Task: estimate the result of a mean-field microkinetic model on rev-vdW-DF2 (worse than guessing on published processes) for rhodium thermal ALD on Rh(100), metal precursor [RhCl(PF3)2]2, co-reactant HCOOH (doses: 10 Pa for 2 s then 100 Pa for 10 s, with 5 s purges) (remark: this model missed its lab check).
Answer: lowest temperature of the ALD window (scanned from 50 to 400 °C) 100 °C and highest temperature of the ALD window (scanned from 50 to 400 °C) 325 °C

Task: estimate the rev-vdW-DF2//r2SCAN+rVV10 result for EtSH adsorbed on α-cristobalite SiO2(101) with 4.9 Cl per nm² (non-dissociative adsorption, θ = 0.61 nm⁻²) (remark: not checked against measurements).
Answer: adsorption energy (negative if bound) -0.26 eV

Q: What does harmonic transition-state theory on rev-vdW-DF2 give for the reaction Ta(CO)2* → Ta(CO)* + CO* on N-terminated ε-TaN(10-11) (remark: this method missed its lab check on barriers; a lower minimum than the products' lies just after the saddle)?
A: The log10 of the backward rate constant in s⁻¹ (300 °C, per site at unit coverages) is 13.1.

Task: estimate the r2SCAN result for the fluorine-on-oxygen substitutional defect in amorphous indium-gallium-zinc oxide (In:Ga:Zn molar ratio of 1:2:1) (charge: +1, species: fluoride, F neighbors: Zn 2.00 Å, Zn 2.03 Å, Zn 2.11 Å) (remark: a learned potential made the glass).
Answer: highest harmonic wavenumber of the defect's atoms, with the host held 363 cm-1 and Bader charge of that F -0.79 e

Task: estimate the PBE0-D3(BJ)//ωB97X-D3(BJ) result for the gas-phase protolysis Ti(NH2)2I2 + NH3 → Ti(NH2)3I + HI (remark: the same calculation in ωB97M-V missed its lab check on activation energies; the saddle lies below the separated products).
Answer: activation enthalpy at 298 K (from separated reactants, singlet path) 38.4 kJ/mol

Task: estimate the transition-state theory with Eckart tunneling on ωB97M-V//ωB97X-D3(BJ) result for the gas-phase conversion of IrClF5 to IrCl2F4 via protonolysis by HCl with release of HF (remark: this method missed its lab check on rates; one step's saddle wasn't found in DFT; strong spin-orbit coupling is left out).
Answer: log10 of the rate constant in cm³ molecule⁻¹ s⁻¹ (100 °C, high-pressure limit) -19.6, log10 of the rate constant in cm³ molecule⁻¹ s⁻¹ (200 °C, high-pressure limit) -18.0, log10 of the rate constant in cm³ molecule⁻¹ s⁻¹ (300 °C, high-pressure limit) -16.9 and log10 of the rate constant in cm³ molecule⁻¹ s⁻¹ (400 °C, high-pressure limit) -16.1

Q: What does PBEsol ΔSCF on r2SCAN+rVV10 geometries give for a C atom (in C4H10AlO; bonded to H, O and 2 C) of the adsorbed product of the step AlMe2(OiPr) → AlMe(OiPr)* + Me* on pristine platinum (111) substrate (adsorbed at a surface density of 0.94 × 10¹⁴ per cm²) (remark: its lab check passed, but had no case like this; the program warned about the relaxation's electronic state; the product may have lower forms)?
A: The core-level C 1s binding energy (from the Fermi level, calibrated to one measured line) is 285.43 eV.

Q: What does HISS give for a Ga vacancy near the interface of Al2O3 on In0.5Ga0.5As(001) with As surface termination (distance 8.4 Å into In0.5Ga0.5As from interface 2, As-terminated (001) lower face of In0.5Ga0.5As meeting Al2O3, site coordinated by 4 As) (remark: one site in one model; the same calculation in HSE06 missed its lab check)?
A: The effective correlation energy U (charge -2) is 0.32 eV.

Task: estimate the r2SCAN molecular dynamics result for one impact of a neutral 50 eV Ar atom on O/Mo(110) (2×1), θ = 0.5 ML, threefold-hollow adsorption (along the surface normal, aimed 0.1 Å off the outermost atom (O), line of flight 0.10 Å from O located 1.1 Å above the top and 1.65 Å from Mo at the top, substrate at 0 K) (remark: one trajectory, not a mean).
Answer: kinetic energy of the atoms that stay (at the run's end, after 672 fs) 9.50 eV, gain in potential energy (at the run's end, after 672 fs) 12.77 eV and energy carried off by the damping that stands for the surrounding solid (at the run's end, after 672 fs) 26.60 eV

Q: What does r2SCAN+rVV10//rev-vdW-DF2 give for AlH3(N(CH3)3) adsorbed on Al-terminated θ-CuAl2(001) precovered with 2.2 hfac per nm² (1.83 nm² cell, hfac: hexafluoroacetylacetonate) (remark: the same calculation in rev-vdW-DF2 missed its lab check on clean surfaces; the surface itself rearranges; the layer rearranges into a lower form than its reference; the layer has a lower arrangement that the search missed; the search may have missed a lower arrangement of the layer; the clean surface's cell may differ in width)?
A: The change in adsorption energy from the clean surface (positive if weaker) is -0.47 eV.

Task: estimate the TASK on r2SCAN geometries result for crystalline BP (F-43m) containing 6.25 Sn_B impurities per hundred B sites (2.7×10²¹ cm⁻³) (periodic dopants in the neutral charge state, lattice vectors of the r2SCAN-relaxed undoped host, spin-orbit effects omitted) (remark: the same calculation in HSE06 missed its lab check).
Answer: optical effective mass (undoped host with as many electrons in rigid bands) 0.418 m_e and unscreened plasma energy (undoped host with as many electrons in rigid bands) 2.97 eV

Task: estimate the rev-vdW-DF2 result for the reaction Hf(CH3O)(MeCp)* → Hf(CH3O)* + (MeCp)* on Si-terminated HfSi(210) (axes b < c < a) (remark: this method missed its lab check; DFT didn't follow the whole path).
Answer: activation barrier from the adsorbed reactant 2.08 eV

Task: estimate the harmonic transition-state theory on RPBE//rev-vdW-DF2 result for the reaction Hf(HN(CH3)2)(N(CH3)2)2N* → Hf(N(CH3)2)2N* + HN(CH3)2* on Hf/N-terminated HfN(100) (remark: no saddle, and the path may rise further).
Answer: log10 of the forward rate constant in s⁻¹ (200 °C) 10.3, log10 of the forward rate constant in s⁻¹ (300 °C) 11.0, log10 of the forward rate constant in s⁻¹ (400 °C) 11.4 and log10 of the backward rate constant in s⁻¹ (300 °C, per site at unit coverages) 13.1

Q: What does PW6B95-D3(BJ)//ωB97X-D3(BJ) give for gaseous Ni(acac)(CH3) (acac: acetylacetonate) (remark: the singlet is spin-contaminated, so the true gap may be twice this)?
A: The energy of the singlet relative to the triplet is 27.0 kJ/mol.

Task: estimate the r2SCAN result for a substrate-free layer, 1.24 nm thick, parallel to the (010) plane of TiSi2 (titanium disilicide) (Fddd) (shortest axis a, longest axis c, slab of 18 atomic planes terminated by Si on both sides, cut 0.72 Å above the next Ti plane, top face carrying an ordered H layer at 4.9 atoms nm⁻², at 300 K with current in the [100] direction, resolved by projection onto atom-centred spheres).
Answer: share of the ballistic conductance (layer 12 from the top, Si) 1.5 %, share of the ballistic conductance (layer 13 from the top, Si) 1.4 %, share of the ballistic conductance (layer 14 from the top, Ti) 13.0 %, share of the ballistic conductance (layer 15 from the top, Si) 1.4 %, share of the ballistic conductance (layer 16 from the top, Si) 1.6 % and share of the ballistic conductance (layer 17 from the top, Ti) 16.9 %

Q: What does r2SCAN on HSE06 geometries give for Ga_Hf–W_Hf in ordered Hf0.5Zr0.5O2 (Pc) (polar orthorhombic polymorph, (001) planes occupied alternately by hafnium and zirconium, defect with net charge -2, electron spin 3/2 and symmetry close to C1)?
A: The net spin on all the Ga atoms is 0.01 electrons, the net spin on all the Hf atoms is 0.03 electrons, the net spin on all the O atoms is 0.64 electrons, the net spin on all the W atoms is 2.14 electrons and the net spin on all the Zr atoms is 0.18 electrons.

Q: What does harmonic transition-state theory on optB88-vdW//rev-vdW-DF2 give for the reaction SiH3N(CH3)2* → N(CH3)2* + SiH3* on Si-terminated NbSi2(10-12) precovered with 3.9 N(CH3)2 per nm² (cell cross-section 1.53 nm^2) (remark: the same calculation in rev-vdW-DF2 missed its lab check on clean surfaces' barriers; the layer rearranges into a higher form than its reference, and a lower one may exist; the barrier may be far too high, as the top wasn't joined to the reactant; a lower path, on which other bonds change too, may exist; no saddle, as the path falls straight to the products; may be too fast, as any rise to the separated fragments isn't counted)?
A: The log10 of the reaction probability per collision from the gas (300 °C, if the layer doesn't block it) is -15.1.

Q: What does PBEsol give for Pca2₁ HfO2 with Sc on 6.25% and V on 6.25% of the cation sites (stress-free, one Hf28Sc2V2O64 SQS, monodomain, 1 = long axis, 3 = polarization direction with fluorite as the nonpolar reference) (remark: not checked against measurements)?
A: The elastic constant C44 is 76 GPa, the elastic constant C55 is 61 GPa and the elastic constant C66 is 94 GPa.

Q: What does r2SCAN+rVV10 on rescaled r2SCAN geometries give for a Br_i center in WN (tungsten mononitride) (Pm-3m) (most stable site, Br takes a site of N and pushes that atom out, Br next to 3 W and 7 N, host N/W displaced off the lattice sites, Br taken from HBr with release of H2) (remark: not checked against measurements; the lowest interstitial has a host atom off its site, which may take a high barrier to reach; in the undisturbed crystal it would dissolve less, bind to vacancies much more strongly and perhaps move faster; the small cell strains the interstitial, raising its energy)?
A: The solution energy (without zero-point energy) is 5.62 eV and the solution energy (with zero-point energy from r2SCAN) is 5.64 eV.

Q: What does HISS give for Sc_Hf–V_O in monoclinic hafnia (O site with Hf coordination number 4 and average bond distance 2.20 Å, supercell moment 0 μB for charge -1, 1 μB for charge -2) (remark: the pair isn't bound at some charges; from an extrapolated curve; such values missed their lab check)?
A: The relaxation energy (charge -2, from the geometry of charge -1) is 0.74 eV and the Huang Rhys factor (charge -2, from the geometry of charge -1) is 19.

Task: estimate the PBEsol on HSE06 geometries result for O_N–Si_N in β-silicon nitride (charge -1, spin 1/2, on the N site with 3 Si at a mean 1.74 Å and the N site with 3 Si at a mean 1.74 Å, about C1 symmetry, nucleus: Si with 3 N at 1.75 to 1.76 Å and 1 Si at 2.19 Å, 2.86 Å from the atom with the most spin).
Answer: net spin on the atom (in its Voronoi cell) 0.017 electrons

Task: estimate the ωB97X-D3(BJ) result for the gas-phase reaction RuCp2 + Si(NH2)(OSiH3)3 → Ru(NH2)Cp + Si(OSiH3)3(cyclo[CHCHCHCHCH]) (second reactant: a molecular model of an amino group on oxide; surface modeled: silicon oxynitride) (remark: another of the model's groups binds in the highest saddle, which may lie too low).
Answer: transition-state entropy at 298 K and 1 bar (relative to the separated reactants, singlet path, step 1 of 2) -214.9 J/(mol K) and zero-point contribution to the transition-state enthalpy (relative to the separated reactants, singlet path, step 1 of 2) 7.7 kJ/mol

Task: estimate the PBE0-D3(BJ)//ωB97X-D3(BJ) result for the reactant complex of the gas-phase ligand exchange Cu(dmap)2 + SiH2Cl2 → CuH(dmap) + SiHCl2OCH(CH2N(CH3)2)(CH3) (doublet; dmap: 1-dimethylamino-2-propoxide) (remark: not checked against measurements).
Answer: enthalpy at 298 K relative to the separated reactants -67.0 kJ/mol

Q: What does r2SCAN ΔSCF on r2SCAN+rVV10 geometries give for a surface O atom (bonded to H and 2 Zn; accepting an H bond from O; 0.2 Å above the adsorbate-free surface's top heavy atom) beside the adsorbed product of the step O-H* + InEt3 → O-InEt2* + C2H6 on hydroxyl-terminated wurtzite ZnO(0001) with bridging OH at a surface density of 5.6 nm⁻² (adsorbed at a surface density of 0.92 × 10¹⁴ per cm²) (remark: its lab check passed, but had no case like this; the slab has an unscreened polarization field; the product may have lower forms)?
A: The final-state (screening) part of the O 1s shift (relative to the substrate's own line) is 1.00 eV.

Task: estimate the binary-encounter-Bethe (BEB) theory on G0W0 levels//ωB97X-D3(BJ) result for gaseous ZrCp(NMe2)3 (name: (cyclopentadienyl)tris(dimethylamido)zirconium) (remark: not checked against measurements).
Answer: peak total electron-impact ionization cross section 44.6 Å² and electron energy at the peak of the ionization cross section 72 eV

Q: What does r2SCAN give for a Ga atom (bonded to 5 O; 3.19 Å from the defect) at interstitial H (charge -1; as H on metal; nearest metals Ga at 1.6 Å, Ga at 2.5 Å, Ga at 3.0 Å, Ga at 3.2 Å and Ga at 3.3 Å) in am-Ga2O3 (remark: such values missed their lab check; a learned potential made the glass; usually not the lowest form at this charge; includes a lasting rearrangement of the glass)?
A: The quadrupole coupling C_Q of ⁷¹Ga is 16.5 MHz and the field-gradient asymmetry η is 0.66.

Task: estimate the ωB97M-V/C-PCM//B3LYP-D4 result for H3O⁺-assisted cleavage of the Ge–Si bond by HF in water for the GeH(OH)2-SiH3 cluster model of SiGe (extra explicit H2O: 3, etchant: 1 mol/L, preassociated, mechanism: associative, path: alternative to lowest found) (remark: this method missed its lab check; ωB97M-V's barriers for Ge and SiGe are far above those from measured etch rates).
Answer: Gibbs energy barrier at 25 °C (largest rise from the reactants or any minimum reached first) 185.4 kJ/mol

Q: What does LAK on r2SCAN geometries give for an In atom (bonded to 6 O; 2.72 Å from the defect) at interstitial H (charge +1; as a hydroxyl; nearest metals Zn at 2.3 Å, Zn at 2.4 Å, In at 2.5 Å, Zn at 2.5 Å and Zn at 2.6 Å) in indium zinc oxide (amorphous, 1 In per 2 Zn) (remark: such values missed their lab check, which had only other elements; a learned potential made the glass)?
A: The quadrupole coupling C_Q of ¹¹⁵In is -91 MHz.

Task: estimate the r2SCAN+rVV10 result for monoclinic P21/c HfO2 with 6.25% cation-site La doping and 1.56% of O sites vacant for charge compensation (epitaxially strained to the (111) plane of the polar phase at +3% biaxial strain, in its own lowest-energy orientation, single Hf30La2O63 SQS) (remark: not checked against measurements).
Answer: mean static permittivity (at fixed strain) 19.4, static permittivity normal to the film (at fixed strain, with its long axis at about 55° to the film's normal, its twofold axis at about 55° to the film's normal and the normal within its obtuse angle) 19.3, mean optical permittivity 4.67, lowest principal static permittivity (at fixed strain) 16.3, middle principal static permittivity (at fixed strain) 19.7 and highest principal static permittivity (at fixed strain) 22.1

Task: estimate the r2SCAN ΔSCF on r2SCAN+rVV10 geometries result for a C atom (bonded to 3 H and N; one of 8 alike) of intact adsorbed Zr(NMe2)4 on clean (0001) face of Al2O3 in the alpha phase (adsorbed at a surface density of 0.73 × 10¹⁴ per cm²) (remark: not checked against measurements).
Answer: core-level C 1s binding-energy shift (relative to C bonded to 3 H and N in gaseous Zr(NMe2)4, a mean over 8 such atoms) -0.26 eV, initial-state part of the C 1s shift (relative to C bonded to 3 H and N in gaseous Zr(NMe2)4, a mean over 8 such atoms) 0.65 eV and final-state (screening) part of the C 1s shift (relative to C bonded to 3 H and N in gaseous Zr(NMe2)4, a mean over 8 such atoms) -0.91 eV

Task: estimate the ωB97M-V/SMD//B3LYP-D4 result for the third transition state in the aqueous cleavage of the Si-Si bond of SiH2(SiH3)-SiH3 (a cluster model of silicon) by F⁻ (2 further explicit waters, etchant at 1 mol/L, associative path; at this point: Si-O forms and H transfer).
Answer: intrinsic atomic orbital charge on the central Si 0.89 e, intrinsic atomic orbital charge on the leaving Si -0.10 e and Si-O Wiberg bond order (forming bond) 0.29

Task: estimate the RPBE on r2SCAN geometries result for an extra K atom in amorphous Zr41Si11N48 (relaxed from the largest voids, mean over sites) (remark: the same calculation in r2SCAN missed its lab check; a learned potential made the glass; some hops end in hardly any well; other atoms move most in some hops; single hops understate the barrier to diffusion).
Answer: barrier of the easiest single hop 2.21 eV and solution energy at the easiest hop's saddle (against bulk K) 3.44 eV